Simulation summary

crystal & symmetry & case & method & remark & result & experiment \\
\hline
SiN$_{2}$ & Pa$\bar{3}$ & uniaxial [001] strain of -1.2% & LDA & - & calculated band gap E$_{g}$ 5.3 eV & - \\
8H-SiC & - & ε$_{biax}$ = -0.8% in the (11$\bar{2}$0) plane & HSE06 & - & unit-cell parameter a 3.056 Å; cell length c 19.93 Å; density ρ 3.287 g cm⁻³; mean NN distance 1.870 Å; shortest C nearest-neighbour distance 1.869 Å; first-shell C bond distance (max.) 1.878 Å & unstrained SiC (6H, P63mc): density 3.22 g/cm³ (ceramic, hot pressed, 92% 6H with minor other polytypes, minimal porosity); unstrained SiC (8H, P63mc): a = 3.078, c = 20.108 Å \\
MgTiF6 & P-31c & -3% uniaxial strain along [0001] & PET-MAD-S 1.6 (machine-learned potential) & - & volume 12 Å^3/atom & - \\
HfFePd6 & P4/mmm & -2.4% biaxial strain in the (001) plane & rMS-RPBEl & - & density of states within about 0.2 eV of the Fermi energy 0.440 states/eV per atom; degree of spin polarisation around E$_{F}$ -11.93 %; largest on-site spin moment 3.465 μB & - \\
NbPtS$_{2}$Se$_{2}$ & Pm & 2 GPa & GFN1-xTB (tight binding) & doubtful: it relaxed to a cell whose proportions differ from the given one's by over 8% & density of states within about 0.2 eV of the Fermi energy 0.624 states/eV per atom & - \\
PbBe2ZnSe4 & Pm & - & SevenNet-l3i5 (machine-learned potential) & - & volume 23 Å^3/atom & - \\
BiMnO$_{3}$ & R3 & - & r2SCAN+rVV10 & not the ground state & volume 12 Å^3/atom & - \\
Mo$_{3}$RuCN & Imm2 & - & MACE-MPA-0 (machine-learned potential) & - & incompressibility 231 GPa & - \\
PbNb$_{6}$S$_{16}$ & Amm2 & 2 GPa & HSE06 & - & density of states within about 0.4 eV of the Fermi energy 0.150 states/eV per atom & - \\
CsH & Pm$\bar{3}$m & - & LDA & - & average high-frequency dielectric constant 4.216; isotropically averaged refractive index n(λ → ∞) 2.053; refractive index difference n$_{e}$ − n$_{o}$ 0.000 & CsH (Fm-3m): refractive index 1.28 (at 589 nm) \\
CaVF$_{5}$ & Immm & - & SevenNet-0 (machine-learned potential) & not the ground state & volume 16 Å^3/atom & - \\
In3GaSe3S & Cm & -2% biaxial strain in the (100) plane & rev-vdW-DF2 & - & electron band mass 0.11 m_e & - \\
FeCo3Ni3 & P63/m & -1.2% biaxial strain in the (0001) plane & r²SCAN & - & volume 11 Å^3/atom & - \\
Al$_{3}$B$_{5}$N$_{8}$ & P$\bar{6}$m2 & 8 GPa & r2SCAN+D3(BJ) & - & unit-cell parameter a 2.729 Å; cell length c 23.82 Å; density ρ 2.670 g cm⁻³; mean NN distance 1.592 Å; shortest B nearest-neighbour distance 1.576 Å; first-shell B bond distance (max.) 1.576 Å & - \\
Li$_{3}$CuCl$_{4}$ & R3m & - & PBEsol & - & volume 20 Å^3/atom & - \\
C8H4Sb2 & P21/c & - & HSE06+D3 & - & calculated band gap E$_{g}$ 1.4 eV & - \\